methylated a-SiO₂ slab modeling SiOCH, bearing 2.8 Si-CH₃ groups and 1.4 OH groups per nm², reaction O-H* + Ru(tmm)(CO)3 → O-Ru(CO)3(tmm·H)* (Ru(tmm)(CO)3 = tricarbonyl(trimethylenemethane)ruthenium) at a full inhibitor layer of (dimethylamino)dimethyl(octyl)silane (bound by SiMe2(nOct)(NMe2) + H* → SiC10H23* + C2H7N; 0.7 per nm²), surface cell area 1.45 nm², p = 10 Pa
functional: transition-state theory on rev-vdW-DF2//r2SCAN+rVV10
remark: not checked against measurements; one patch of a glass that a learned potential made; the slab may have a lower form; with estimated vibrations
lg(k/s⁻¹) for the reaction starting from the adsorbed state, 250 °C: -12.5

bare (101)-oriented anatase TiO₂ substrate, ordered monolayer of the thiol C8H18S (R-SH → RS* + H*, R = octyl, H* on a surface anion), 5.17 × 10¹⁴ molecules/cm², 2 per cell
functional: rev-vdW-DF2
remark: protons moved, so the layer isn't quite the equation's product
number of gauche dihedrals in the tail chains: 0 per cell
average number of bonds to the surface: 1 per molecule
mean d(S_mol–Ti_surf): 2.60 Å

Cu in Fm-3m, H trapped at a vacancy, H next to 5 Cu, including the vacancy's formation, H taken from H2 gas
functional: PBEsol on rescaled r2SCAN geometries
remark: not checked against measurements
E_sol (no ZPE): 1.26 eV
energy of solution corrected for zero-point vibrations using r2SCAN frequencies: 1.27 eV

Cu₂O(100) model of the Cu native oxide, with 5.6 bridging OH sites per nm², reaction Ru(EtCp)2 → C14H17Ru* + H* (by C-H scission, and then H2O leaves to the gas; Ru(EtCp)2 = bis(ethylcyclopentadienyl)ruthenium) at a full inhibitor layer of (dimethylamino)trimethylsilane (bound by SiMe3(NMe2) + H* → SiC3H9* + C2H7N; 2.8 per nm²), less one molecule per cell,, lateral cell area: 1.43 nm²
functional: rev-vdW-DF2//r2SCAN+rVV10
remark: not checked against measurements; from a constrained structure, not a true saddle; the highest top is that of the by-product's leaving; the true top may be higher
TS energy relative to separated reactants: 1.08 eV
transition-state energy relative to the adsorbed state: 1.80 eV
energy of an earlier top, at which the bonds change (relative to the separated reactants): 0.86 eV

adlayer of CH on the Si termination of Mo₃Si(110), simulation cell of 1.35 nm² in the surface plane
functional: rev-vdW-DF2
work function at an adsorbate density of 8.9 nm⁻²: 4.17 eV
average QTAIM (Bader) charge per adsorbate at 8.9 nm⁻²: -1.27 e
work function at an adsorbate density of 11.8 nm⁻²: 4.20 eV
average QTAIM (Bader) charge per adsorbate at 11.8 nm⁻²: -1.26 e

one Cd atom on suspended graphene with a H-saturated double vacancy, each of its 4 edge atoms bearing one H
functional: rev-vdW-DF2 on r2SCAN+rVV10 geometries
remark: not checked against measurements
out-of-plane migration barrier through the layer from the landing site: 4.10 eV

gas-phase dissociation SnCl2(OEt) → SnCl2 + OEt
functional: ωB97M-V//ωB97X-D3(BJ)
remark: not checked against measurements; a structure keeps a stray imaginary mode
ΔE_diss(0 K): 1.27 eV

gas-phase ion-pair formation e⁻ + NEt2 → CH3CH2NCH2⁺ + CH3⁻ + e⁻, parent molecule: diethylaminyl radical
functional: PBE0-D3(BJ)//ωB97X-D3(BJ)
remark: not checked against measurements
Eth (thermochemical, 0 K): 9.91 eV

one Ag atom on free-standing monolayer h-BN with a V_B + 3 O complex (single B vacancy, 3 rim atoms replaced by O), as-landed position, N_sheet = 71 with PBC
functional: HSE06+rVV10 on r2SCAN+rVV10 geometries
HOMO energy relative to the vacuum level on the atom's side: -4.08 eV
energy of the lowest unoccupied state referenced to the atom-side vacuum level: -2.51 eV

Ir(111) (clean surface), Cl atom (in AlCl2; bonded to Al) of the adsorbed product of the step AlCl3 → AlCl2* + Cl*, at a coverage of 0.98/nm²
functional: r2SCAN+rVV10
remark: the product may have lower forms
r(Cl-Al): 2.09 Å
height above the topmost non-hydrogen atom of the adsorbate-free surface: 3.8 Å

CoSi₂, close-packed step with a triangular microfacet (type B) between (111) terraces, fluorite-type, no reconstruction, one-trilayer-high step from the (553) vicinal surface, 14.1 Å wide terraces with full Si-Co-Si termination, edge termination ranked third in stability by PBEsol at the midpoint of the chemical potential range, minimum coordination number 4 (on Co), Si-deficient by 1 atom per period with respect to the crystal and its terraces, at the Si site with coordination number 8 within 2.76 Å
functional: PBEsol
displacement u⊥ from the bulk lattice site (normal to the vicinal plane, positive outwards): -0.12 Å
mean bond strain with respect to the bulk crystal: -2.4 %

cubic AlP, magnesium-for-aluminum substitution, charge state -1, free-carrier scattering neglected, defect concentration 1 × 10²⁰ cm⁻³, T = 300 K, RTA
functional: PBEsol (partly with r2SCAN force constants) + T-matrix and Boltzmann transport
remark: the same calculation in r2SCAN missed its lab check on dopants that give free carriers; the defect's scattering is probably a little low
phonon frequency f_50 at 50% of the accumulated κph: 2.3 THz
phonon mean free path ℓ at which the normalised accumulated κ is 50%: 360 nm

amorphous In-Ga-Zn oxide (In:Ga:Zn = 3:2:1), O atom (bonded to 2 Ga and 1 Zn; 3.10 Å from the defect) at an O vacancy (charge +2; the missing O was bonded to 3 In and 1 Ga; nearest metals Ga at 2.1 Å, In at 2.3 Å, In at 2.4 Å, In at 2.8 Å and Zn at 2.9 Å)
functional: r2SCAN
remark: such values missed their lab check; a learned potential made the glass; includes a lasting rearrangement of the glass
oxygen-17 quadrupolar coupling C_Q: -3.65 MHz
EFG asymmetry parameter η: 0.69

amorphous Si₃N₄ with 4.3×10¹⁴ cm⁻² NH₂ and 4.3×10¹⁴ cm⁻² NH, bis(tert-butylimido)bis(dimethylamido)molybdenum adsorbed on a full inhibitor layer of butanal (bound by butanal → C4H8O*; 0.9 per nm²), surface cell area 1.16 nm², p = 10 Pa
functional: transition-state theory on rev-vdW-DF2//r2SCAN+rVV10
remark: not checked against measurements; crowded by its periodic images; one patch of a glass that a learned potential made; the slab has a lower form; with estimated vibrations
common logarithm of the fraction of sites occupied by the intact molecule at equilibrium at 250 °C, disregarding reactions: -6.2

sapphire (Al₂O₃), silicon-for-aluminum substitution, C3-symmetric defect with net charge -1
functional: r2SCAN
average distance between the defect Si atom and 3 neighboring O atoms: 1.717 Å
total magnetic moment (spin contribution): 0 μB

W in Im3̄m, under [100] uniaxial compressive stress
functional: r2SCAN
relative volume change at 10.9% compressive strain: -3.7 %
relative volume change at 12% compressive strain: -3.4 %
relative volume change at 14% compressive strain: -1.4 %

amorphous oxide with a metal composition of In:Ga:Zn = 1:3:2, O atom (bonded to 2 Ga and 1 Zn; 3.39 Å from the defect) at interstitial H (charge -1; as H on metal; nearest metals Zn at 1.6 Å, In at 2.1 Å, Ga at 2.4 Å, Ga at 3.1 Å and Ga at 3.2 Å)
functional: LAK on r2SCAN geometries
remark: such values missed their lab check; a learned potential made the glass; usually not the lowest form at this charge; includes a lasting rearrangement of the glass
oxygen-17 quadrupolar coupling C_Q: 5.41 MHz

Ge in Fd-3m, Zr on Ge's site at the coherent twin boundary on (111), charge 0
functional: HSE06 on r2SCAN geometries (VASP)
remark: not checked against measurements; a lower structure may be missing
ΔE_seg (site adjacent to the fault plane, nearest position, negative = segregation favored): -0.095 eV
minimum segregation energy among sites near the fault, negative if attractive: -0.462 eV

glassy InGaZnO₄, O atom (bonded to 1 In, 1 Ga and 2 Zn; 2.62 Å from the defect) at interstitial H (charge -1; as H on metal; nearest metals Zn at 1.7 Å, Ga at 1.8 Å, Zn at 2.7 Å, Ga at 2.9 Å and Zn at 3.0 Å)
functional: LAK on r2SCAN geometries
remark: such values missed their lab check; a learned potential made the glass; usually not the lowest form at this charge
oxygen-17 quadrupolar coupling C_Q: 2.32 MHz

step from cyclo[CH(O)CHCHCHCHCH]* and O* (initial state) to cyclo[CCHCH(O)CHCHCH]* and OH* (final state) on the Ru(0001) facet
functional: harmonic transition-state theory on RPBE//rev-vdW-DF2
common logarithm of the rate constant of the forward reaction in s⁻¹ per site, at 200 °C and unit coverages: -5.0
common logarithm of the rate constant of the forward reaction in s⁻¹ per site, at 300 °C and unit coverages: -1.8
common logarithm of the rate constant of the forward reaction in s⁻¹ per site, at 400 °C and unit coverages: 0.4
lg(k_rev/s⁻¹) at 300 °C, site-normalised, unit coverages: 6.6

amorphous oxide with a metal composition of In:Ga:Zn = 10:1:1, In atom (neighbours O at 2.11, 2.12, 2.13 and 2.15 Å; nearest metal In at 3.32 Å; 2.16 Å from the defect) with the most spin in its sphere at an O vacancy (charge +1; the missing O was bonded to 4 In; nearest metals In at 2.2 Å, In at 2.3 Å, In at 2.4 Å and In at 2.7 Å)
functional: r2SCAN
remark: not checked against measurements; a learned potential made the glass; it may ionize in a larger cell; this method's Ga and In couplings were 30 to 70% too small in two measured radicals; the isotropic part lacks core polarization; this form is never the stable one in HSE06
isotropic part of the ¹¹⁵In hyperfine tensor: 1933 MHz
smallest-magnitude eigenvalue of the In-115 hyperfine matrix: 1887 MHz
A_mid(¹¹⁵In) (hyperfine principal value of intermediate magnitude): 1889 MHz
largest-magnitude eigenvalue of the In-115 hyperfine matrix: 2024 MHz

clean (001) surface of C54-TiSi₂, reaction MoOCl4 → MoOCl2* + Cl* + Cl* (in which further bonds part too), surface cell area 1.57 nm², p = 10 Pa
functional: transition-state theory on rev-vdW-DF2//r2SCAN+rVV10
remark: this method missed its lab check on sticking probabilities; a lower, reacted state exists; an upper limit; no saddle was found; other bonds change too; the slab has a lower form
log10 of the reactive sticking probability at 250 °C: 0.0

Al₇BN₈ in Cm, zirconium-for-aluminum substitution, chemically ordered alloy, 4b position with a first shell of 4 N at a mean radius of 1.90 Å, each μ fixed at its elemental-phase value
functional: r2SCAN with HSE06 band edges
remark: not checked against measurements
formation energy for EF in the middle of the band gap: 0.77 eV
defect charge state q (EF at midgap): 1 e

gaseous Mg(O2CH)2, name: bis(formato)magnesium
functional: binary-encounter-Bethe (BEB) theory on Hartree-Fock orbitals with an ωB97M-V threshold
remark: not checked against measurements
Maxwell-averaged electron ionisation rate coefficient ⟨σv⟩ at Te = 2 eV: 7.2e-17 m³/s
Maxwell-averaged electron ionisation rate coefficient ⟨σv⟩ at Te = 3 eV: 8.6e-16 m³/s
Maxwell-averaged electron ionisation rate coefficient ⟨σv⟩ at Te = 5 eV: 7.7e-15 m³/s
Maxwell-averaged electron ionisation rate coefficient ⟨σv⟩ at Te = 10 eV: 5.2e-14 m³/s

SrHfO₃ perovskite with 2 La on Sr sites and 1 strontium vacancy per 8 f.u., lowest-energy config. found, stress = 0, SG Pm, pseudocubic a ≤ b ≤ c, single domain, 0 K, const. strain
functional: r2SCAN+rVV10 with PBEsol's Born charges and ε∞
remark: this method missed its lab check
⟨εs⟩: 26.8
εs along a: 27.3
static dielectric constant along b: 28.8
static permittivity εc: 24.3

CeO2 in Fm-3m, fluorite-type structure, in tension along [110], other stresses relaxed
functional: r2SCAN
transverse strain along [001] at 1% tensile strain: -0.1 %
transverse strain along [001] at 2.5% tensile strain: -0.3 %
transverse strain along [001] at 5% tensile strain: -0.6 %
transverse strain along [001] at 7.5% tensile strain: -0.8 %
transverse strain along [001] at 10% tensile strain: -1.0 %
transverse strain along [001] at 12.5% tensile strain: -1.2 %

P21/c Hf₀.₅Zr₀.₅O₂ with 12.5% of the cations replaced by Ce, +2% biaxial strain relative to the polar phase's (001) plane, lowest-energy orientation for this phase, one Hf₁₄Zr₁₄Ce₄O₆₄ SQS cell
functional: r2SCAN+rVV10
mean net Bader charge of Ce: 2.41 e
mean net Bader charge of Hf: 2.72 e
mean net Bader charge of Zr: 2.68 e
mean net Bader charge of O: -1.33 e

solid Pd(C10H5F7NO)2 (C10H5F7NO has SMILES [O-]C(=Cc1ccccn1)C(F)(F)C(F)(F)C(F)(F)F), molecular solid, P21/c, 2 f.u. per primitive cell
functional: rev-vdW-DF2
remark: this method missed its lab check on differences between like compounds; this functional's sublimation energies depend on the pseudopotentials
magnitude of the static lattice energy (vibrations neglected): 161.7 kJ mol⁻¹
sublimation enthalpy at 298 K, estimated as the static lattice energy magnitude minus 2RT: 156.8 kJ mol⁻¹
negative of the intermolecular contribution to the lattice energy (−U_inter): 175.0 kJ mol⁻¹
intramolecular energy change on going from the crystal conformation to the relaxed gas-phase conformation: -13.3 kJ mol⁻¹

SiH₃ neutral loss (AsH(SiH₃)⁻ → AsH⁻, gas phase)
functional: ωB97M-V//ωB97X-D3(BJ)
remark: not checked against measurements
energy change on dissociation at 0 K: 3.30 eV

interstitial hydrogen near the interface of a HfO₂/SiO₂ stack on Si₀.₇₅Ge₀.₂₅(001) strained to the Si lattice, 1.6 Å into the amorphous SiO2 from interface 4, the lower (001) face of Si0.75Ge0.25 against SiO2, bonded to 1 O at charge +1, bonded to 1 Si at charge -1
functional: HSE06
remark: one site in one model; the H stays a proton, with its electrons on the stack's own atoms
net spin magnetic moment in charge state 0: 1 μB
nearest-neighbour distance of the H atom (H–O), q = 0: 0.969 Å
IAO partial charge on H (charge state 0): 0.40 e
highest Hirshfeld atomic spin density, on Si, q = 0: 0.51 μB

amorphous oxide with a metal composition of In:Ga:Zn = 4:1:1, O atom (bonded to 2 In, 1 Ga and 1 Zn; 3.51 Å from the defect) at interstitial H (charge -1; as a hydroxyl; nearest metals In at 2.3 Å, Zn at 2.4 Å, In at 2.6 Å, In at 2.7 Å and In at 3.4 Å)
functional: r2SCAN
remark: such values missed their lab check; a learned potential made the glass; it may ionize in a larger cell; metals trap two of the electrons, and in HSE06 such forms are almost never as stable as charge +1; includes a lasting rearrangement of the glass
oxygen-17 quadrupolar coupling C_Q: 3.07 MHz
EFG asymmetry parameter η: 0.77

clean Si(001)-(2×1) surface, band of the Si-Si stretch of Si bonded to two Cl and two Si (mixed with the symmetric Si-Cl stretch of Cl bonded to Si; the higher in wavenumber of 2 such; one mode per cell) at the reacting site after the step SiCl2(g) → SiCl2* (at the two atoms of one dimer (bare Si and bare Si)), lateral cell size 2.4 nm²
functional: PBEsol
remark: the product may have lower forms
harmonic frequency: 576 cm-1